Simulation summary

compound & space group & system & theory & remark & result & lab value \\
\hline
Cd2Hg5Se7 & R3m & - & Stillinger-Weber (force field) & - & stiffness matrix element C44 19.67 GPa; Poisson's ratio (Voigt–Reuss–Hill average) 0.316; longitudinal sound speed in the polycrystalline material 3.286 km/s; shear sound speed (polycrystalline) 1.706 km/s; θ$_D$^el 187.1 K & - \\
L12 NbRh$_3$ & - & - & PBEsol & - & stiffness matrix element C44 201.7 GPa; Poisson's ratio (Voigt–Reuss–Hill average) 0.256; longitudinal sound speed in the polycrystalline material 6.544 km/s; shear sound speed (polycrystalline) 3.747 km/s; θ$_D$^el 511.7 K & - \\
CdHgSSe & P3m1 & - & Stillinger-Weber (force field) & - & stiffness matrix element C44 25.76 GPa; Poisson's ratio (Voigt–Reuss–Hill average) 0.287; longitudinal sound speed in the polycrystalline material 3.782 km/s; shear sound speed (polycrystalline) 2.066 km/s; θ$_D$^el 230.2 K & - \\
W & Im-3m & - & LDA & - & stiffness matrix element C44 151.2 GPa; Poisson's ratio (Voigt–Reuss–Hill average) 0.297; longitudinal sound speed in the polycrystalline material 5.275 km/s; shear sound speed (polycrystalline) 2.834 km/s; θ$_D$^el 377.8 K & C44 151 GPa (bcc, single crystal, 298 K), Poisson's ratio 0.284 (bcc), longitudinal speed of sound 5.41 km/s (bulk (plate) velocity, drawn), transverse speed of sound 2.9 km/s, Debye temperature 400 K (bcc) \\
ZnSnO$_2$ & I4mm & - & SevenNet-0+D3(BJ) (machine-learned potential) & - & stiffness matrix element C44 10.41 GPa; Poisson's ratio (Voigt–Reuss–Hill average) 0.409 & - \\
YLuP$_4$C$_4$ & P4/m & - & PET-MAD-S 1.6 (machine-learned potential) & - & stiffness matrix element C44 31.51 GPa; Poisson's ratio (Voigt–Reuss–Hill average) 0.292; longitudinal sound speed in the polycrystalline material 4.982 km/s; shear sound speed (polycrystalline) 2.701 km/s; θ$_D$^el 357.6 K & - \\
Li$_2$NbTaSe$_6$ & R$\bar{3}$ & - & PET-OMAD-S (machine-learned potential) & - & stiffness matrix element C44 41.72 GPa; Poisson's ratio (Voigt–Reuss–Hill average) 0.205; longitudinal sound speed in the polycrystalline material 3.880 km/s; shear sound speed (polycrystalline) 2.365 km/s; θ$_D$^el 282.9 K & - \\
Hg₃SSeTe & P3m1 & - & PBE & - & stiffness matrix element C44 11.65 GPa; Poisson's ratio (Voigt–Reuss–Hill average) 0.354; longitudinal sound speed in the polycrystalline material 2.803 km/s; shear sound speed (polycrystalline) 1.332 km/s; θ$_D$^el 141.2 K & - \\
Zn$_2$SeTe & R3m & - & PET-OMat-S (machine-learned potential) & - & stiffness matrix element C44 19.91 GPa; Poisson's ratio (Voigt–Reuss–Hill average) 0.291; longitudinal sound speed in the polycrystalline material 3.856 km/s; shear sound speed (polycrystalline) 2.093 km/s; θ$_D$^el 232.9 K & - \\
Pt & - & - & PBEsol & - & stiffness matrix element C44 78.34 GPa; Poisson's ratio (Voigt–Reuss–Hill average) 0.395; longitudinal sound speed in the polycrystalline material 4.194 km/s; shear sound speed (polycrystalline) 1.748 km/s; θ$_D$^el 238.9 K & C44 76.5 GPa (single crystal, 300 K), Poisson's ratio 0.39, longitudinal speed of sound 3.96 km/s (polycrystal, 293 K), transverse speed of sound 1730 m/s, or 1.73 km/s (293 K), Debye temperature 240 K (low-temperature value) \\
Mg$_2$SnSiO$_6$ & R3 & - & rigid-ion Morse (force field) & - & stiffness matrix element C44 51.58 GPa & - \\
SiAl$_7$ & P4/mmm & - & PET-OMAD-S (machine-learned potential) & - & stiffness matrix element C44 35.66 GPa & - \\
Cd$_6$Sb$_3$As & R$\bar{3}$m & - & MACE-MPA-0 (machine-learned potential) & - & stiffness matrix element C44 6.73 GPa; Poisson's ratio (Voigt–Reuss–Hill average) 0.425; longitudinal sound speed in the polycrystalline material 2.613 km/s; shear sound speed (polycrystalline) 0.941 km/s; θ$_D$^el 101.6 K & - \\
Pt$_2$Zn$_3$ & P6$_3$/mmc & fixed Pt$_2$Sn$_3$ cell & PET-OMat-S (machine-learned potential) & - & stiffness matrix element C44 9.50 GPa; Poisson's ratio (Voigt–Reuss–Hill average) 0.229; longitudinal sound speed in the polycrystalline material 2.249 km/s; shear sound speed (polycrystalline) 1.333 km/s; θ$_D$^el 156.0 K & - \\
TiRu & Pm$\bar{3}$m & fixed HfRu cell & optB88-vdW & - & stiffness matrix element C44 45.37 GPa; Poisson's ratio (Voigt–Reuss–Hill average) 0.245; longitudinal sound speed in the polycrystalline material 5.093 km/s; shear sound speed (polycrystalline) 2.960 km/s; θ$_D$^el 379.9 K & - \\
CoCuGa3 & P3m1 & - & PET-OMat-S (machine-learned potential) & - & stiffness matrix element C44 54.63 GPa; Poisson's ratio (Voigt–Reuss–Hill average) 0.274; longitudinal sound speed in the polycrystalline material 4.996 km/s; shear sound speed (polycrystalline) 2.790 km/s; θ$_D$^el 378.9 K & - \\
Ba$_3$Zr$_2$TiO$_9$ & P4/mmm & - & MACE-MPA-0 (machine-learned potential) & - & stiffness matrix element C44 85.24 GPa; Poisson's ratio (Voigt–Reuss–Hill average) 0.255; longitudinal sound speed in the polycrystalline material 6.795 km/s; shear sound speed (polycrystalline) 3.896 km/s; θ$_D$^el 526.1 K & - \\
Ti2NbRu4Al & R-3m & - & PET-OMat-S (machine-learned potential) & - & stiffness matrix element C44 119.5 GPa & - \\
GeSn$_4$ & R$\bar{3}$m & - & MACE-MPA-0 (machine-learned potential) & - & stiffness matrix element C44 9.50 GPa & - \\
CsCl-type LuHg & Pm$\bar{3}$m & - & PBE & - & stiffness matrix element C44 40.64 GPa; direction-averaged Drude plasma frequency 5.137 eV; direction-averaged ρλ 12.14 10⁻¹⁶ Ω m²; Poisson's ratio (Voigt–Reuss–Hill average) 0.321; longitudinal sound speed in the polycrystalline material 2.923 km/s; shear sound speed (polycrystalline) 1.500 km/s & - \\
ScGaN$_2$ & P4/mmm & - & PET-OMat-S (machine-learned potential) & - & stiffness matrix element C44 141.8 GPa & - \\
ScYN$_2$ & I4$_1$/amd & - & PET-OMAD-S (machine-learned potential) & - & stiffness matrix element C44 124.7 GPa; Poisson's ratio (Voigt–Reuss–Hill average) 0.198; longitudinal sound speed in the polycrystalline material 8.130 km/s; shear sound speed (polycrystalline) 4.990 km/s; θ$_D$^el 701.6 K & - \\
Ca2H3NO6 & P-62m & - & r²SCAN & doubtful: the cell is unstable against strain in DFT & stiffness matrix element C44 5.52 GPa; Poisson's ratio (Voigt–Reuss–Hill average) 0.389 & - \\
HfZr2S6 & P-3m1 & - & MACE-MPA-0 (machine-learned potential) & - & stiffness matrix element C44 28.64 GPa & - \\
HfNbCN & P3m1 & - & PET-OMAD-S (machine-learned potential) & - & stiffness matrix element C44 72.12 GPa & - \\
4H-Ge & - & - & PBE & - & stiffness matrix element C44 36.38 GPa & - \\
Zn$_2$HgSTe$_2$ & P3m1 & - & PBEsol & - & stiffness matrix element C44 16.94 GPa; Poisson's ratio (Voigt–Reuss–Hill average) 0.337; longitudinal sound speed in the polycrystalline material 3.455 km/s; shear sound speed (polycrystalline) 1.713 km/s; θ$_D$^el 190.8 K & - \\
HgZnSTe & R3m & - & PBE & - & stiffness matrix element C44 16.38 GPa; Poisson's ratio (Voigt–Reuss–Hill average) 0.321; longitudinal sound speed in the polycrystalline material 3.388 km/s; shear sound speed (polycrystalline) 1.740 km/s; θ$_D$^el 191.1 K & - \\
PdNiGe$_4$ & R$\bar{3}$m & - & PET-OMat-S (machine-learned potential) & - & stiffness matrix element C44 26.98 GPa; Poisson's ratio (Voigt–Reuss–Hill average) 0.377; longitudinal sound speed in the polycrystalline material 4.167 km/s; shear sound speed (polycrystalline) 1.851 km/s; θ$_D$^el 241.0 K & - \\
HfZrO$_4$ & I$\bar{4}$m2 & - & MACE-MPA-0 (machine-learned potential) & - & stiffness matrix element C44 20.04 GPa; Poisson's ratio (Voigt–Reuss–Hill average) 0.390; longitudinal sound speed in the polycrystalline material 5.773 km/s; shear sound speed (polycrystalline) 2.454 km/s; θ$_D$^el 337.6 K & - \\
Bi2O2Te & I4/mmm & - & CHGNet 0.3.0 (machine-learned potential) & - & stiffness matrix element C44 1.63 GPa; Poisson's ratio (Voigt–Reuss–Hill average) 0.447; longitudinal sound speed in the polycrystalline material 2.981 km/s; shear sound speed (polycrystalline) 0.925 km/s; θ$_D$^el 113.7 K & - \\
GaAlAsSb & R3m & - & PET-MAD-S 1.6 (machine-learned potential) & - & stiffness matrix element C44 30.27 GPa & - \\